Simulation summary

Crystal; Symmetry; Case; Functional; Remark; Result
Mn2PbAl; P4/mmm; on the lattice of Mn2GaAl; r2SCAN meta-GGA; -; magnetic moment per atom 1.5 μ_B/atom
Mg5FeNi2O8; P4/mmm; -; DFT (PBEsol); "not the ground state; without LO-TO splitting"; highest Γ-point phonon frequency 535 cm⁻¹